First-principles data

diamond cubic Si (space group Fd-3m), Bi on Si's site next to interstitial Si, net spin 0 μB at charge +1 and 1 μB at charge 0, in a metastable form at charge +1
functional: DFT-HSE06
remark: it has rearranged away from the named sites; such energies were too low in their lab check
photon energy of vertical emission on electron capture at charge +1, if radiative: 0.79 eV
vertical defect-to-conduction-band transition energy, initial charge 0: 0.86 eV
vertical transition energy for radiative hole capture, initial charge state 0: 0.27 eV
vertical optical ionization energy, hole to the valence band, initial charge state +1: 0.35 eV

monoclinic HfO$_2$, Ti–Mg defect pair (TiHf–MgHf), net spin 0 μB at charge 0 and 1 μB at charge -1, in a metastable form at charge -1
functional: HISS
remark: one charge is never the lowest (negative U); the host also self-traps holes; such values missed their lab check
vertical transition energy for radiative hole capture, initial charge state -1: 2.68 eV
vertical optical ionization energy, hole to the valence band, initial charge state 0: 5.18 eV

m-ZrO$_2$, substitutional C impurity at the O site (CO), on the O site with 3 Zr neighbours at a mean 2.09 Å, net spin 1 μB at charge +1 and 0 μB at charge 0, in a metastable form at charge 0
functional: DD-r²SCAN
remark: one charge is never the lowest (negative U); such values missed their lab check
photon energy of vertical emission on electron capture at charge +1, if radiative: 1.03 eV
vertical defect-to-conduction-band transition energy, initial charge 0: 3.17 eV